We ran r2SCAN on strontium palladium fluoride (SrPdF₄) (I4/mcm) and found that its hole mass (in the ab plane) is 13 m_e and its hole mass (along c) is 15 m_e.
We ran r²SCAN+rVV10 on C₈H₅BrN₄ (P2₁/c) and found that its hole mass (along [10−1]) is 1.0 m_e and its hole mass (along b) is 8.1 m_e.
We ran r2SCAN on BaHfGeO₅ (C2/c) and found that its hole mass (along c) is 0.52 m_e, its hole mass (normal to the bc plane) is 24 m_e and its hole mass (along b) is 32 m_e.
When ScNbO4 (Cmmm) is calculated with r2SCAN, the hole mass (along b) is 1.8 m_e, the hole mass (along c) is 2.0 m_e and the hole mass (along a) is 2.4 m_e.
We ran r²SCAN+rVV10 on C₈H₁₅F₆N₂P (P2₁/m) and found that its hole mass (along b) is 13 m_e and its hole mass (along c) is 39 m_e.
We ran r²SCAN+rVV10 on Re₂O₅(SO₄)₂ (Pbcm) and found that its hole mass (along c) is 7.9 m_e.
When strontium zinc technetium oxide (Sr₆ZnTc₂O₁₂) (C2/m) is calculated with r2SCAN, the hole mass (at 12° from a) is 6.9 m_e, the hole mass (along b) is 6.9 m_e and the hole mass (at 12° from the normal to the ab plane) is 7.2 m_e.
We ran r2SCAN on silver iron sulfide (AgFe₂S₃) (P2₁/c) and found that its hole mass (along b) is 2.3 m_e, its hole mass (at 17° from [10−1]) is 2.3 m_e and its hole mass (at 23° from the normal to the ab plane) is 6.9 m_e.
When ordered Na₁.₅Li₀.₅Te (P4̄m2) is calculated with r²SCAN+rVV10, the hole mass (in the ab plane) is 1.5 m_e and the hole mass (along c) is 1.6 m_e.
We ran r2SCAN on KPuO2 (P63/mmc) and found that its hole mass (in the ab plane) is 1.0 m_e and its hole mass (along c) is 31 m_e.
When calcium gallium nitride (Ca₃GaN₃) (P6₃/m) is calculated with r2SCAN, the hole mass (in the ab plane) is 4.0 m_e and the hole mass (along c) is 0.80 m_e.
We ran r2SCAN on strontium neptunium oxide (Sr₂NpO₄) (Pbam) and found that its hole mass (along c) is 4.5 m_e and its hole mass (along a) is 22 m_e.
When samarium orthophosphate (SmPO₄) (P6₄22) is calculated with r2SCAN, the hole mass (in the ab plane) is 4.9 m_e and the hole mass (along c) is 2.6 m_e.
We ran r²SCAN+rVV10 on potassium zinc neptunium sulfide (KZnNpS₃) (Cmcm) and found that its hole mass (along a) is 0.33 m_e, its hole mass (along b) is 22 m_e and its hole mass (along c) is 40 m_e.
We ran r2SCAN on TmAlCO (P63mc) and found that its hole mass (in the ab plane) is 0.68 m_e and its hole mass (along c) is 3.5 m_e.
When rubidium dysprosium vanadium oxide (Rb₃DyV₂O₈) (P3̄m1) is calculated with r2SCAN, the hole mass (in the ab plane) is 3.9 m_e and the hole mass (along c) is 3.7 m_e.
When CaSb4O4(SO4)2(OH)2·2H2O (C2/c) is calculated with r²SCAN+rVV10, the hole mass (along c) is 1.7 m_e and the hole mass (along b) is 11 m_e.
When C₁₃H₁₄BrNO (P2₁) is calculated with r²SCAN+rVV10, the hole mass (along c) is 1.3 m_e and the hole mass (along b) is 3.9 m_e.
We ran r²SCAN+U on cesium nickel chromium oxide (CsNiCr₂O₈) (P1̄) and found that its hole mass (along b) is 1.6 m_e, its hole mass (at 21° from [10−1]) is 7.8 m_e and its hole mass (at 22° from [111]) is 17 m_e.
We ran r²SCAN+U on potassium cobalt oxide (K₂Co₃O₆) (C2) and found that its hole mass (along a) is 3.7 m_e, its hole mass (along b) is 7.2 m_e and its hole mass (normal to the ab plane) is 19 m_e.
We ran r²SCAN+rVV10 on NaAcPo₂ (R3̄m) and found that its hole mass (in the ab plane) is 1.6 m_e and its hole mass (along c) is 0.35 m_e.
When Fr₃(SO₄)₂ (C2/m) is calculated with r2SCAN, the hole mass (at 16° from [10−1]) is 7.5 m_e and the hole mass (along [101]) is 19 m_e.
We ran r²SCAN+rVV10 on strontium gadolinium gold selenide (SrGdAuSe₃) (Cmcm) and found that its hole mass (along a) is 0.33 m_e, its hole mass (along c) is 1.1 m_e and its hole mass (along b) is 1.6 m_e.
We ran r²SCAN+U on thallium zinc nickel fluoride (Tl₃Zn₂NiF₉) (P3̄m1) and found that its hole mass (in the ab plane) is 1.9 m_e and its hole mass (along c) is 2.0 m_e.
When C14H14FeO7 (P21) is calculated with r²SCAN+rVV10, the hole mass (along b) is 33 m_e.
When PbBiS2Br (P21/m) is calculated with r²SCAN+rVV10, the hole mass (along b) is 0.49 m_e, the hole mass (at 9° from c) is 1.3 m_e and the hole mass (at 9° from the normal to the bc plane) is 2.3 m_e.
When magnesium selenide (MgSe) (R3m) is calculated with r²SCAN+rVV10, the hole mass (in the ab plane) is 2.4 m_e and the hole mass (along c) is 0.92 m_e.
When CaVSeO₆ (P3̄1c) is calculated with r2SCAN, the hole mass (in the ab plane) is 4.3 m_e.
We ran r2SCAN on Na3Mg2TaO6 (C2/m) and found that its hole mass (along a) is 1.8 m_e, its hole mass (along b) is 2.0 m_e and its hole mass (normal to the ab plane) is 9.1 m_e.
When potassium praseodymium dysprosium telluride (K₃PrDy₂Te₆) (C2/m) is calculated with r²SCAN+rVV10, the hole mass (along a) is 0.38 m_e, the hole mass (along b) is 0.39 m_e and the hole mass (normal to the ab plane) is 2.1 m_e.
We ran r²SCAN+rVV10 on Cs₂PdI₂Br₄ (I4/mmm) and found that its hole mass (in the ab plane) is 1.2 m_e and its hole mass (along c) is 1.1 m_e.
When cesium potassium cadmium arsenide (CsKCd₂As₂) (P4mm) is calculated with r²SCAN+rVV10, the hole mass (in the ab plane) is 0.34 m_e and the hole mass (along c) is 3.4 m_e.